Computed values

We ran r2SCAN meta-GGA on stannite-type Cu2CdSiTe4 and found that its length of lattice vector a is 6.153 Å and its lattice constant c is 11.85 Å. Measurements on it find a = 6.12, c = 11.79 Å (tetragonal).
When a film, in (10-10) orientation, of La6In2Sb (~8 Å thick, indexed on the ordered crystal's axes) is calculated with DFT (PBEsol), the length of lattice vector a is 4.378 Å, the b lattice parameter is 8.709 Å, the avg. NN distance r_NN is 3.232 Å and the geometric thickness (center to center of the outermost atoms) is 5.470 Å.